First-principles data

formula; symmetry; theory; V/N [Å3/atom]
tetragonal Pb2LiBr5; I4/mcm; r2SCAN+rVV10; 32.6
rhombohedral CoNaO2; R3m; r2SCAN+U; 9.4